First-principles data

Calculations on a free-standing HfO2 slab (parent phase: tetragonal P42/nmc, orientation: (100), cation layers: 8) (O exchanged for NH on both surfaces at 1 per 37 Å² each, indexed to lattice parameters 3.6, 3.6 and 5.2 Å) with r2SCAN on r2SCAN+rVV10 geometries (remark: not checked against measurements; the film left that phase as it relaxed, and what it became depends on the search; rough, as the bare film leaves this phase) yield a reaction energy ΔE per replacement of O with NH on the pristine film, consuming NH3 and releasing H2O (negative if favourable) of 1.222 eV.

With one-shot HSE06 on r2SCAN+rVV10 orbitals and geometries, we obtain for a free-standing (011) film of 8 cation layers cut from polar orthorhombic (Pca21) ZrO2 (polar axis c, with 1 × (3 O replaced by 2 N) on each face per 38 Å² cell) (remark: not checked against measurements; includes the effect of the field from its faces' net charge; it may have no barrier to the lower form; rough, as the bare film leaves this phase; only metastable) an E_sub per 2 N replacing 3 O (bare film reference, NH3 source, H2O by-product, negative if favorable) of 4.791 eV.

Calculations on a Pca2_1 Hf0.5Zr0.5O2 (001) slab in vacuum (6 cation layers) (polar axis along c, alternating Hf and Zr planes, 1 H2O adsorbed on each surface and 1 H⁺ transferred from the positive to the negative surface per 26 Å² cell) with r2SCAN on r2SCAN+rVV10 geometries (remark: not checked against measurements; rough, as the bare film leaves this phase) yield a ΔE per cell for H2O uptake by the bare film (ΔE < 0 is favorable) of -2.896 eV.